Calculated properties

- SrNi2(AsO4)2 [R-3]: r2SCAN+DMFT at 600 K with no U on the anions photon energy at α = 5 × 10⁴ cm⁻¹ for an insulator in DMFT 4.5 eV, DMFT-calculated solar absorptivity of the insulator at a film thickness of 200 nm 0.00 %, α(633 nm) from DMFT 0.0 per μm, DMFT reflectance at 633 nm 10 %, Eg (paramagnetic, DMFT optics) 3.2 eV
- FeAsO₄ [Imma]: PBEsol+DMFT at 600 K with no U on the anions photon energy at α = 5 × 10⁴ cm⁻¹ for an insulator in DMFT 3.7 eV, α(633 nm) from DMFT 0.0 per μm, DMFT reflectance at 633 nm 9 %, Eg (paramagnetic, DMFT optics) 2.7 eV, solar-weighted absorptance of a 200 nm layer from dynamical mean-field theory 2 %